When the reaction [C5HF6O2]* + HfCp(NMe2)3 → NMe2* + [C5HF6O2]Hf(C5H5)(NMe2)2* (HfCp(NMe2)3 = (cyclopentadienyl)tris(dimethylamido)hafnium) at a full inhibitor layer of hexafluoroacetylacetone (enol) (bound by Hhfac → C5HO2F6* + ½ H2; 2.7 per nm²), less one molecule per cell, on bare Cu(111) (1.48 nm² cell, gas at 10 Pa) is calculated with transition-state theory on rev-vdW-DF2//r2SCAN+rVV10 (remark: not checked against measurements; the product can fall back, so it assumes a further step that takes 1 s; with estimated vibrations), the log10 of the net rate per site in s⁻¹, ignoring competing reactions (150 °C) is -16.2, the log10 of the net rate per site in s⁻¹, ignoring competing reactions (250 °C) is -16.1 and the log10 of the net rate per site in s⁻¹, ignoring competing reactions (350 °C) is -15.9.
When a Zn atom (bonded to 3 O and 1 H; to 4 O without the defect; 1.72 Å from the defect) at an O vacancy holding one H (charge -1; as H on metal; the missing O was bonded to 1 In, 1 Ga and 1 Zn; nearest metals In at 1.7 Å, In at 2.0 Å, In at 2.3 Å, Zn at 2.3 Å and Zn at 3.7 Å) in amorphous In-Ga-Zn oxide (In:Ga:Zn = 5:1:6) is calculated with HSE06 on r2SCAN geometries (remark: such values missed their lab check; a learned potential made the glass; the structure isn't a minimum in HSE06; metals trap two of the electrons, and in HSE06 such forms are almost never as stable as charge +1), the quadrupole coupling C_Q of ⁶⁷Zn is 34.0 MHz.
When pseudomorphic V on bare MgO(100) is calculated with r2SCAN+rVV10, the biaxial misfit strain (positive if stretched) (against its own bcc (100)) is -0.3 %.
When Zr-site W (WZr) in zirconium diboride (ZrB$_2$) (space group P6/mmm) is calculated with r2SCAN meta-GGA (remark: not checked against measurements; may not be converged with the cell's size), the solution energy (against bulk W and bulk Zr) is 2.94 eV.
We ran RPBE//rev-vdW-DF2 on the surface reaction Ru(TMM)(CO)(ads) → Ru(CO)(ads) + TMM(ads) on Ru(0001) (tmm: trimethylenemethane) (remark: close to its periodic image, so may depend on the cell's size) and found that its activation barrier from the adsorbed reactant is 0.83 eV.
When tetragonal Mo2B (space group I4/mcm) (r2SCAN structure) is calculated with r2SCAN+SOC (remark: the lattice has imaginary phonons at 295 K in one or more functionals), the ballistic conductance per area (across the (001) plane) is 1.02 ×10¹⁵ S/m², the ballistic conductance per area (across the (100) plane) is 0.835 ×10¹⁵ S/m², the ballistic conductance per area (across the (110) plane) is 0.880 ×10¹⁵ S/m², the ballistic conductance per area (across the (101) plane) is 0.966 ×10¹⁵ S/m² and the ballistic conductance per area (across the (111) plane) is 0.960 ×10¹⁵ S/m².
When the aqueous reaction H2O + H14Si9 (SMILES [SiH2]1[SiH]2[SiH2][SiH]3[SiH2][SiH]1[SiH2][SiH]3[SiH2]2) → H16OSi9 (SMILES O[SiH]1[SiH2][SiH]2[SiH2][SiH]([SiH3])[SiH2][SiH]1[SiH2]2) (un-ionized molecules at 1 M in pure water, without explicit solvation) is calculated with ωB97M-V/C-PCM//B3LYP-D4 (remark: checked against only a few measurements), the Gibbs energy of reaction at 25 °C is -38.5 kJ/mol.
When the gas-phase reaction AsCl3 + HF → AsFCl2 + HCl is calculated with r2SCAN-D4//PBE0-D3(BJ) (remark: not checked against measurements; the barrier from the reactants' complex may be much higher), the activation enthalpy at 298 K (one step, from separated reactants) is 84.5 kJ/mol.
We ran DFT (PBEsol) on Mo_4 on tetragonal W$_2$N (β-Mo$_2$N type), clean (001) surface (lowest-energy structure lying parallel to the surface) (remark: the surface is metastable, as it has a lower form) and found that its shortest Mo-Mo distance within the cluster is 2.42 Å, its shortest distance to a surface N atom is 2.09 Å, its net Bader charge on the cluster is 0.39 e, its net Hirshfeld spin moment on the cluster is 0.0 μB and its adhesion energy against the free cluster frozen in this shape (positive if bound) is 13.36 eV.
When Si-site Mo (MoSi) in zinc blende silicon carbide (defect conc. 1E20/cm³, zero charge, 2 unpaired e⁻, temp. 300 K, relaxation-time approx.) is calculated with r2SCAN + T-matrix and Boltzmann transport (remark: this method missed its lab check; leaves out scattering by the defect's spin or reorientation; may not be converged in the phonon mesh), the phonon frequency (below which 50% of the heat is carried) is 2.3 THz and the phonon mean free path (below which 50% of the heat is carried) is 1300 nm.
We ran r2SCAN+rVV10 on tetragonal (P42/nmc) ZrO$_2$:Lu with Lu at a cation-site fraction of 6.25% and compensating V_O at an O-site fraction of 1.56% (in-plane lattice fixed to the polar phase's (111) plane at -2% biaxial strain, most stable orientation of this phase, one Zr$_{30}$Lu$_2$O$_{63}$ special quasirandom structure) (remark: not checked against measurements) and found that its shortest edge of the pseudocubic cell is 5.072 Å, its middle edge of the pseudocubic cell is 5.080 Å and its longest edge of the pseudocubic cell is 5.185 Å.
We ran DD-PBE0 on HSE06 geometries on a magnesium divacancy (VMg–VMg) in magnesium oxide (MgO) (charge -2, spin 1, about D2h symmetry, nucleus: Mg with 6 O at 2.04 to 2.16 Å, 2.11 Å from the atom with the most spin, mean of 4 alike) and found that its quadrupole coupling eQVzz/h of ²⁵Mg is 5.37 MHz and its net spin on the atom (in its Voronoi cell) is -0.004 electrons.
We ran r2SCAN meta-GGA on a Zn atom (with a share of the trapped electrons; neighbours O at 1.99, 2.04 and 2.05 Å; nearest metal Zn at 2.37 Å; 2.03 Å from the defect) at interstitial H (charge -1; as a hydroxyl; nearest metals Zn at 2.0 Å, Zn at 2.2 Å, Zn at 2.6 Å, In at 2.6 Å and Zn at 2.7 Å) in amorphous In-Zn-O with In:Zn = 1:3 (remark: such values missed their lab check; a learned potential made the glass; it may ionize in a larger cell; metals trap two of the electrons, and in HSE06 such forms are almost never as stable as charge +1) and found that its quadrupole coupling C_Q of ⁶⁷Zn is 17.4 MHz and its field-gradient asymmetry η is 0.33.
We ran r2SCAN+rVV10 on the reaction O-H* + MoO2Cl2 → O-MoO2Cl* + HCl (first ligand exchange) on AlN(10-10), with one OH on each top Al and one H on each top N (0.93 nm² cell) (remark: this method missed its lab check on barriers) and found that its activation barrier (from the adsorbed state) is 0.96 eV, its transition-state energy (relative to the separated reactants) is -0.63 eV, its reverse barrier (from the adsorbed products) is 0.15 eV and its overall barrier (largest rise from any state to a later one, desorption included) is 1.12 eV.
When the gas-phase reaction NbF4(OH) → NbF4 + OH is calculated with PBE0-D3(BJ), the Nb-O distance to the leaving ligand in the reactant is 1.862 Å, the total Wiberg-Mayer bond order to the leaving ligand is 1.06, the relaxed force constant of the bond that breaks is 388 N/m, the Bader charge on the leaving ligand in the reactant is -0.51 e and the electronic dissociation energy to unrelaxed fragments is 487 kJ/mol.
We ran r2SCAN on r2SCAN+rVV10 geometries on one triplet O2 molecule in amorphous SiBCN network in which 8% of the atoms are hydrogen (simulation cell Si$_{28}$B$_{24}$N$_{54}$C$_8$H$_{10}$) (at the minimum-energy site of one simulation cell, centre 2.82 Å from the closest atom of the guest-free glass, closest contact O···H = 2.57 Å) (remark: not checked against measurements; the glass is a bond-switching model; the search can miss sites where the gas takes an electron or reacts) and found that its solution energy (from the free gas, negative if bound) is -0.12 eV.
When a perovskite SrTiO$_3$/CaTiO$_3$ (111) superlattice (alternating 2 and 2 cation planes, zero stress) is calculated with DFT (PBEsol) (remark: not checked against measurements), the energy relative to 0.5 perovskite SrTiO3 + 0.5 perovskite CaTiO3 is 61.5 meV per formula unit.
We ran HSE06 hybrid DFT on the Ag interstitial (Ag$_{\mathrm{i}}$) in β-gallium(III) oxide (space group C2/m) (remark: a lower state may be missing; this method missed its lab check) and found that its highest stable charge is 3 e and its lowest stable charge is 0.00 e.
We ran transition-state theory on rev-vdW-DF2//r2SCAN+rVV10 on the reaction [C6H6N]* + HfCl4 → Cl* + [C6H6N]HfCl3 at a full inhibitor layer of aniline (bound by aniline + OH* → C6H6N* + H2O; 4.3 per nm²) on amorphous InGaZnO$_4$ surface bearing 6.9 OH groups per nm² (10 Pa gas pressure, 1.16 nm² cell) (remark: not checked against measurements; one patch of a glass that a learned potential made; the slab has a lower form; with estimated vibrations) and found that its Arrhenius activation energy of the reaction from the adsorbed state (250 °C) is 1.17 eV, its log10 of the rate constant of the reaction from the adsorbed state in s⁻¹ (250 °C) is 0.2, its log10 of the reverse rate constant in s⁻¹ (250 °C) is 10.9 and its log10 of the reaction probability per collision (250 °C) is -13.1.
We ran r2SCAN+rVV10 on wurtzite Al$_{0.75}$Sc$_{0.25}$N with 8.33% B on the cation sublattice ((0001) film, biaxial strain ε = -3%, one quasi-random cation arrangement in an Al$_{32}$Sc$_{12}$B$_4$N$_{48}$ cell) (remark: not checked against measurements) and found that its static permittivity perpendicular to c (at fixed strain) is 9.89 and its static permittivity along c (at fixed strain) is 11.08.
We ran rev-vdW-DF2//r2SCAN+rVV10 on the reaction Al(NMe2)* + F* + Ga(NMe2)3(g) → Al(NMe2)2* + GaF(NMe2)2(g) at a top Al atom (originally bonded to 5 F) on amorphous AlF3 (1.39 nm² cell) (remark: not checked against measurements; one site of one small amorphous model) and found that its reaction energy of the ligand's uptake is 0.01 eV.
When the surface reaction SiH$_4$(ads) + Br(ads) → SiH$_3$(ads) + HBr(ads) on Si-terminated TiSi(210) (lattice parameters b < c < a) is calculated with r2SCAN+rVV10//rev-vdW-DF2 (remark: the same calculation in rev-vdW-DF2 missed its lab check; only an estimate, as no saddle converged), the activation barrier from the separately adsorbed reactants is 1.53 eV.
When the etch step (*Si)2(*SiF)GeF + F(g) → (*Si)(*SiF)GeF2 + *Si• (F• breaking the Ge-Si back bond, from the Ge side) on Si0.5Ge0.5(100)-(2×1), with one F on each dimer atom (at a site where one Ge atom starts bonded to F at 1.74, Si at 2.40, Si at 2.41, Si at 2.46 Å, 1.22 nm² cell) is calculated with HSE06-D3(BJ)//r2SCAN+rVV10 with a ωB97M-V cluster correction (remark: not checked against measurements; its electronic state is in doubt; one random arrangement of the alloy), the reaction energy (from the separated reactants to the product) is -2.73 eV.
When 4H-SiC (P63mc) with P on 0.781% of the C sites (3.8×10²⁰ cm⁻³) (periodic array of neutral dopants, site beside 4 Si (quasi-cubic), at the undoped r2SCAN lattice, site symmetry 3m) is calculated with r2SCAN meta-GGA (remark: the same calculation in HSE06 missed its lab check; another form is close in energy, and other methods may prefer it), the change from spin-orbit coupling in the optical effective mass (undoped host with as many electrons in rigid bands) is 0.0 %.
We ran r2SCAN with HSE06 band edges on Br on As's site in zinc-blende GaAs (space group F-43m) (remark: a further charge may be stable) and found that its highest stable charge is 2 e and its lowest stable charge is 0.00 e.
We ran rev-vdW-DF2 on the reaction Al(N(CH3)2)2(Cp)* → Al(N(CH3)2)(Cp)* + N(CH3)2* on Al-terminated γ-TiAl(110) and found that its Al-N distance in the transition state (breaking bond) is 3.03 Å, its magnitude of the transition state's imaginary frequency (rigid slab) is 77 cm-1, its net Bader charge on the adsorbate in the transition state is -1.47 e and its zero-point correction to the forward barrier is -0.05 eV.
We ran r2SCAN on r2SCAN+rVV10 geometries on a Ru atom (in C14H17Ru; bonded to 10 C) of the adsorbed product of the step Ru(EtCp)2 → C14H17Ru* + H* (Ru(EtCp)2 dissociates at a C-H bond of an ethyl's CH3) on p(2×2)-O/Ir(111) (0.25 ML, fcc hollow) (adsorbate coverage of 0.98 per nm²) (remark: the product may have lower forms) and found that its Bader charge of Ru (ground state) is 0.61 e, its Bader charge of Ru (with the core hole, counting its charge) is 0.38 e and its adsorbate's gain of Bader electrons with the core hole (which overstates the charge transfer) is 0.50.
When the gas-phase dissociative ionization e⁻ + Ga(EtCp)Me2 → Ga(EtCp)Me + CH3⁺ + 2 e⁻ is calculated with r2SCAN-D4//ωB97X-D3(BJ) (remark: not checked against measurements), the thermochemical threshold energy at 0 K is 13.06 eV.
We ran PBE0-D3(BJ)//ωB97X-D3(BJ) on the dissociative attachment of a free electron to AlFI$_2$ (gas phase, products AlI$_2$⁻ and F) (remark: not checked against measurements) and found that its thermochemical threshold energy at 0 K is 3.63 eV.
When thermal ALD of PtSi on Si-terminated PtSi(011) (axes b < a < c) from Pt(CH3)3Cp, then SiH2I2 (doses: 10 Pa for 2 s then 100 Pa for 10 s, with 5 s purges) is calculated with a mean-field microkinetic model on r2SCAN+rVV10//rev-vdW-DF2 (worse than guessing on published processes) (remark: this model missed its lab check; the model has no sink for the precursor's carbon, so any that stays limits growth; some by-products' volatility is assumed; no growth of PtSi, with solid SiC favoured; that may be false, as this functional puts deposition too far uphill), the net Pt growth per cycle (100 °C) is 0.00 atoms/nm², the net Si growth per cycle (100 °C) is 0.00 atoms/nm², the net Pt growth per cycle (200 °C) is 0.00 atoms/nm² and the net Si growth per cycle (200 °C) is 0.00 atoms/nm².
When interstitial P in diamond cubic Si (space group Fd-3m) is calculated with DD-RSH-CAM (remark: a lower state may be missing; a charge may not be stable; this method missed its lab check on levels), the zero phonon line (hole capture at charge 0) is 0.63 eV, the relaxation energy (hole capture at charge 0) is 0.56 eV, the mean phonon energy (hole capture at charge 0) is 18 meV, the lower bound on the Huang Rhys factor (hole capture at charge 0) is 31.4 and the classical barrier to nonradiative capture (hole capture at charge 0) is 0.00 eV.
We ran r2SCAN on HSE06 geometries on Ga-site As (AsGa) in gallium nitride (GaN) (charge +1, spin 1/2, about C3v symmetry, nucleus: As with 4 N at 1.91 to 2.16 Å, part of the defect, 2.16 Å from the atom with the most spin) (remark: this charge is never the stable one; the isotropic part lacks core polarization; in a test radical the isotropic part was over 25% off the all-electron value) and found that its isotropic ⁷⁵As hyperfine coupling a is 4157 MHz and its axial ⁷⁵As hyperfine coupling b (A∥ = a + 2b) is 15.7 MHz.